crystal, space group, system, functional, remark, result, experiment
TiNbO4(100) surface, "Imm2, No. 44", 3.9 Å slab, DFT (r2SCAN), -, calculated band gap 0.00 eV, -
full-Heusler VCo2Sn(110) surface, -, 4.3 Å slab, PW91, -, net magnetic moment μ 0.02 Bohr magnetons per atom, -
Hf3C2N, "I4/mmm, No. 139", "Zr substituting for Hf (ZrHf) (next to 2 C and 4 N), 1 out of 15", DFT (PBEsol), -, substitution energy 0.07 eV, -
GdYSb2(11-20) surface, "R-3m, No. 166", 4.4 Å slab, r2SCAN+D3(BJ), -, net magnetic moment μ 1.75 Bohr magnetons per atom, -
W3MoS7Te, "Cm, No. 8", "ultrathin sheet, 1-layer slab", PBE+D3(BJ), -, calculated band gap 1.71 eV, -
MgO, Fm-3m, "(110) surface, 10.5 Å film", PBE+D3, doubtful: it includes the strain energy of another functional's geometry, surface energy σ 2.57 J/m², MgO (Fm-3m): mean surface energy 1 J/m² (298 K)
2H-gallium arsenide(11-20) surface, -, 8.0 Å slab, HSE06@PBE, -, calculated band gap 1.99 eV, "bulk GaAs (zincblende, F-43m): band gap 1.43 eV"
Ba3CaRu2O9, P-3m1, "neutral Ru vacancy, 30-atom cell", DFT (PBEsol), -, average outward movement of the atoms coordinating the defect site 0.165 angstrom; maximum change in position of a host atom 0.341 angstrom, -
Ga3PAsSb, P3m1, "(11-20) surface, 6.1 Å film", DFT (PBEsol), -, surface energy σ 0.64 J/m², -
GeSi3C3Sn(11-20) surface, "P3m1, No. 156", 5.1 Å slab, DFT (r2SCAN), -, WF 5.09 eV, -
NaLi3Nb4O12, R3, -, DFT (PBEsol), -, ρ_calc 4.611 g/cm³; nearest-neighbor distance averaged over all atoms 1.938 angstrom; cell parameter a 5.238 angstrom; c-axis lattice parameter 27.62 angstrom; average distance between Li and its 6 nearest neighbours 2.183 angstrom; average distance between Na and its 6 nearest neighbours 2.350 angstrom, -
AuCu3-type YSn3, -, "Hf substituting for Y (HfY), Hf doping level: 12.5%", DFT (r2SCAN), -, cell parameter a 4.682 angstrom; mean distance between the dopant and its 12 nearest neighbours 3.241 angstrom; relative change in volume per atom -0.940 %, -
BiNbSe4, "Pmn21, No. 31", -, PBE+D3(BJ), -, formation energy per atom -0.48 eV atom⁻¹, -
ordered IrIn1.25Ga0.75, "P-43m, No. 215", "neutral Ga-on-In antisite defect (GaIn) (site 3 of 3), pure-element reservoirs, 48-atom supercell", PET-OMAD-S (machine-learned potential), -, energy of formation -0.63 eV, -
Cd3TeS2, "Cm, No. 8", "I substituting for Te (ITe), 1 out of 6", DFT (r2SCAN), -, substitution energy 0.86 eV, -
Y2BiO2(100) surface, "I4/mmm, No. 139", 3.9 Å slab, SevenNet-0 (machine-learned potential), -, surface energy σ 0.70 J/m², -